First-principles data

Zinc on the germanium site (Zn(Ge)) (next to 2 Ir and 2 Pd) in La2Pd3IrGe4 [P4mm] (12.5% Zn substitution) was studied in GGA-PBE, where its lattice constant a equals 4.384 Å, its lattice constant c equals 10.22 Å, its mean distance from the doped site to its 4 nearest neighbours equals 2.580 Å and its change in volume per atom equals -0.102 %. Within GGA-PBEsol, SnGeSi2O8 [C2] is found to have a mean distance from Sn to its 4 nearest neighbours of 1.943 Å and a mean distance from Ge to its 4 nearest neighbours of 1.744 Å. PdAl2O4 [Fd-3m] was studied in GGA-PBEsol, where its density equals 5.215 g/cm³, its mean distance to the nearest neighbour equals 1.947 Å, its lattice constant a equals 8.299 Å and its mean distance from Pd to its 4 nearest neighbours equals 2.081 Å. SnPtS4 [P2/m] was studied in LDA (VWN), where its computed band gap equals 0.60 eV. Within GGA-PBE, the (111) facet of fcc Ag (11.7 Å thick film) is found to have a density of states within about 0.2 eV of the Fermi level of 0.273 states/eV per atom. Within GGA-PBEsol, the (001) facet of orthorhombic perovskite BaZrS3 (10.4 Å thick film) is found to have a mean distance to the nearest neighbour of 2.592 Å, a distance between the film's outermost nuclei of 9.652 Å and a shortest distance between two atoms of 2.342 Å. The neutral oxygen vacancy (V(O)) (site 3 of 4) in CdCu3O4 [P3m1] (32-atom supercell, referenced to the pure elements) was studied in MACE-MPA-0 (machine-learned potential), where its defect formation energy equals 1.24 eV. Within r²SCAN, W2P3N [Cm] is found to have a transverse speed of sound in a polycrystal of 3.310 km/s and an elastic Debye temperature of 449.9 K. Within HSE06@PBE, the (100) surface of Ga2PAs [Pmn21] (7.9 Å film) is found to have an electron affinity of 3.53 eV. Within SevenNet-0 (machine-learned potential), Bi2ScAlO6 [I4/m] is found to have a volume of 12.1 Å³/atom. A freestanding sheet of 2H-PbI2 (2-layer-thick film) was studied in LDA, where its mean electron mass equals 0.24 m_e. Within PBEsol+D3(BJ), the (010) facet of In2AlP3 [Cc] (10.5 Å thick film) is found to have an ionization energy of 5.34 eV. The (10-10) surface of MgAl [R-3m] (6.1 Å film) was studied in MEAM (force field), where its surface energy equals 0.73 J/m2. MoB4 [Immm] was studied in MACE-MPA-0 (machine-learned potential), where its volume equals 8.6 Å³/atom. Within GLLB-SC, PtAsF [P3m1] is found to have a mean electron mass of 0.71 m_e. Ta2Si [I4/mcm] was studied in LDA, where its density of states within about 0.4 eV of the Fermi level equals 0.601 states/eV per atom. ordered InAs0.25P0.75 [P-43m] was studied in GGA-PBE, where its lattice constant a equals 6.014 Å. Within LDA, a (111) slab of CoSi2 (≈12 Å thick, Si → Ta substitution at the outermost Si sites) is found to have a work function of 3.97 eV. Within GGA-PBEsol, the (110) facet of Cr2In [I4/mmm] (6.4 Å thick film) is found to have a density of states within about 0.2 eV of the Fermi level of 1.111 states/eV per atom. Within r²SCAN, the (010) facet of GeCSi6 [Cm] (5.5 Å thick film) (remark: doubtful: the cells may differ in a second way, such as a distortion that only some of them made, so their differences needn't come from the stated change) is found to have a surface energy of 1.35 J/m2. Tantalum on the titanium site (Ta(Ti)) in TiSnS3Se [P3m1] (1 of 4 replaced) was studied in GGA-PBE (remark: doubtful: it includes the strain energy of another functional's geometry), where its substitution energy equals 0.82 eV. The (110) surface of Ni2AuSn [Fm-3m] (4.3 Å film) was studied in GGA-PBEsol, where its surface energy equals 1.27 J/m2. The (010) surface of In2AlP2As [Cm] (6.2 Å film) was studied in SevenNet-l3i5+D3(BJ) (machine-learned potential), where its surface energy equals 0.86 J/m2. The neutral palladium vacancy (V(Pd)) in C15 Laves phase BaPd2 [Fd-3m] (periodic cell with 24 atoms) was studied in r²SCAN, where its density of states within about 0.4 eV of the Fermi level equals 0.227 states/eV per atom.